Calculated properties

HSE06 + one-dimensional multiphonon theory predicts that copper at the zirconium position (CuZr) in monoclinic O<sub>2</sub>Zr in P2<sub>1</sub>/c (net magnetization 3 μB (q = +2), 2 μB (q = +1)) (remark: the same atoms are lower as another defect; the spin is unsure; the host also self-traps holes; from an extrapolated curve; such values missed their lab check badly, and real capture can be far faster) has a direct multiphonon hole capture cross-section at 300 K, charge state +1 of 3.6e-18 cm², a direct multiphonon hole capture cross-section at 150 K, charge state +1 of 8.7e-20 cm², a direct multiphonon hole capture cross-section at 450 K, charge state +1 of 2.3e-17 cm², a C<sub>p</sub> (300 K, direct multiphonon capture, defect charge q = +1 before capture) of 2.3e-11 cm³/s and an E<sub>a</sub> of the hole-capture cross-section σ<sub>p</sub>(T) around 300 K (initial charge state q = +1) of 0.13 eV. r²SCAN + one-dimensional multiphonon theory with HSE06 coupling gives the tantalum-hydrogen pair (Ta<sub>Hf</sub>–H<sub>i</sub>) in HfO<sub>4</sub>Zr in Pc (net magnetization 0 μB (q = -2), 1 μB (q = -3)) (remark: such values missed their lab check badly, and real capture can be far faster) a direct MPE electron capture cross section at 300 K (initial charge -2) of 2e-20 cm². HSE06 + one-dimensional multiphonon theory predicts that the nitrogen-vacancy pair (NO–VO) in beta-Ga<sub>2</sub>O<sub>3</sub> (4-fold Ga-coordinated O site (mean distance 2.01 Å) and 3-fold Ga-coordinated O site (mean distance 1.87 Å), total magnetic moment 1 μB for q = 0 and 0 μB for q = -1, metastable configuration for q = 0) (remark: one charge is never the lowest (negative U); such values missed their lab check badly, and real capture can be far faster) has a direct MPE electron capture cross section at 300 K (initial charge 0) of 3.3e-14 cm², a direct MPE electron capture cross section at 150 K (initial charge 0) of 2.8e-14 cm², a direct MPE electron capture cross section at 450 K (initial charge 0) of 3.7e-14 cm², a C<sub>n</sub> (300 K, direct multiphonon capture, defect charge q = 0 before capture) of 7.5e-07 cm³/s and an E<sub>a</sub> of the electron capture cross section around 300 K, defect initially in charge state 0 of 0.01 eV. HISS + one-dimensional multiphonon theory with HSE06 coupling predicts that the tellurium-tellurium pair (TeSi–TeSi) in Si (net magnetization 1 μB (q = +1), 0 μB (q = 0)) (remark: depends on the cell's size; other routes probably dominate; such values missed their lab check badly, and real capture can be far faster) has a direct MPE electron capture cross section at 300 K (initial charge +1) of 2.4e-14 cm². HSE06 + one-dimensional multiphonon theory gives nickel at the tin position (NiSn) in rutile O<sub>2</sub>Sn in P4<sub>2</sub>/mnm (net magnetization 1 μB (q = +1), 0 μB (q = 0)) (remark: other routes probably dominate; such values missed their lab check badly, and real capture can be far faster) a direct MPE electron capture cross section at 300 K (initial charge +1) of 8.9e-24 cm², a direct MPE electron capture cross section at 450 K (initial charge +1) of 7.2e-23 cm², a C<sub>n</sub> (300 K, direct multiphonon capture, defect charge q = +1 before capture) of 2.2e-16 cm³/s and an E<sub>a</sub> of the electron capture cross section around 300 K, defect initially in charge state +1 of 0.12 eV. HSE06 + one-dimensional multiphonon theory predicts that Zn on Y's site in cubic Y2O3 in Ia-3 (on the Y site with 6 O neighbours at a mean 2.28 Å, net spin 0 μB at charge -1 and 1 μB at charge -2) (remark: it has rearranged away from the named sites; one charge is never the lowest (negative U); one vibration describes it poorly; from an extrapolated curve; such values missed their lab check badly, and real capture can be far faster) has a direct MPE electron capture cross section at 300 K (initial charge -1) of 1.5e-21 cm², a direct MPE electron capture cross section at 450 K (initial charge -1) of 1.6e-19 cm², a C<sub>n</sub> (300 K, direct multiphonon capture, defect charge q = -1 before capture) of 2.4e-14 cm³/s and an E<sub>a</sub> of the electron capture cross section around 300 K, defect initially in charge state -1 of 0.35 eV. HISS + one-dimensional multiphonon theory with HSE06 coupling predicts that iridium at the titanium position (IrTi) in rutile O<sub>2</sub>Ti (net magnetization 3 μB (q = +2), 2 μB (q = +1)) (remark: depends on the cell's size; other routes probably dominate; such values missed their lab check badly, and real capture can be far faster) has a direct MPE electron capture cross section at 300 K (initial charge +2) of 1.3e-23 cm². HSE06 + one-dimensional multiphonon theory gives an oxygen divacancy (VO–VO) in m-HfO<sub>2</sub> (O sites: CN = 4 to Hf, d<sub>avg</sub> = 2.20 Å, and CN = 4 to Hf, d<sub>avg</sub> = 2.20 Å, M = 0 μB (q = -2), 1 μB (q = -3)) (remark: the spin is unsure; such values missed their lab check badly, and real capture can be far faster) a direct MPE electron capture cross section at 300 K (initial charge -2) of 3.1e-19 cm², a direct MPE electron capture cross section at 150 K (initial charge -2) of 8.5e-21 cm², a direct MPE electron capture cross section at 450 K (initial charge -2) of 2e-18 cm², a C<sub>n</sub> (300 K, direct multiphonon capture, defect charge q = -2 before capture) of 2.9e-12 cm³/s and an E<sub>a</sub> of the electron capture cross section around 300 K, defect initially in charge state -2 of 0.13 eV. r²SCAN + one-dimensional multiphonon theory with HSE06 coupling gives P on N's site next to interstitial H in wurtzite GaN in P63mc (net spin 1 μB at charge 0 and 0 μB at charge -1, in a metastable form at charge 0) (remark: one charge is never the lowest (negative U); other routes probably dominate; such values missed their lab check badly, and real capture can be far faster) a direct multiphonon hole capture cross-section at 300 K, charge state -1 of 2.6e-16 cm². r²SCAN + one-dimensional multiphonon theory with HSE06 coupling predicts that C on Al's site in alpha-Al2O3 in R-3c (net spin 0 μB at charge +1 and 1 μB at charge 0) (remark: other routes probably dominate; such values missed their lab check badly, and real capture can be far faster) has a direct MPE electron capture cross section at 300 K (initial charge +1) of 1.2e-16 cm². HISS + one-dimensional multiphonon theory with HSE06 coupling gives As on Si's site next to a vacancy of Si in 4H-SiC in P63mc (on the hexagonal site of Si and the quasi-cubic site of Si, net spin 1 μB at charge -2 and 0 μB at charge -3, in a metastable form at charge -2) (remark: such values missed their lab check badly, and real capture can be far faster) a direct MPE electron capture cross section at 300 K (initial charge -2) of 2.8e-20 cm². DD-r²SCAN + one-dimensional multiphonon theory with HSE06 coupling gives a sulfur-on-zinc antisite (SZn) in zinc-blende SZn in F-43m (net magnetization 1 μB (q = +1), 0 μB (q = 0)) (remark: the carrier changes its orbital on the way; from an extrapolated curve; such values missed their lab check badly, and real capture can be far faster) a direct multiphonon hole capture cross-section at 300 K, charge state 0 of 2.5e-15 cm².